When Al4As3P (P-43m) is calculated with GGA-PBEsol, the V/N is 22.7 Å^3/atom.